AgBi2VO6 (space group No. 8) by DFT-r2SCAN => theoretical min. direct gap 2.37 eV
BiMn2O2(PO4) (space group No. 36) by r2SCAN+U => net magnetization 0.0 μB per atom
KCuCdSe2 (space group No. 119) by DFT-r2SCAN => formation enthalpy -0.8 eV/atom
CsZnAuS2 (space group No. 67) by a fit to the RPA's screening (on r2SCAN's bands) => inverse screening length 1.25 Å⁻¹
Li3GaSn2 (space group No. 141) by the RPA on formation and cohesion (on PBEsol's orbitals) (remark: from white Sn) => ΔEf^RPA -0.36 eV/atom
RbAu4In4 (space group No. 87) by r2SCAN+rVV10 => theoretical density 9.52 g/cm^3, cohesive energy 3.24 eV/atom, DOS at EF 0.204 per eV per atom
Li8GdCu (space group No. 99) by DFT-r2SCAN => largest atomic magnetic moment 7.31 Bohr magnetons, μ_0M_s 0.02 T, abs(P(EF)) 5 %
Ba3PbHf2O9 (space group No. 164) by r2SCANh => theoretical energy gap 4.5 eV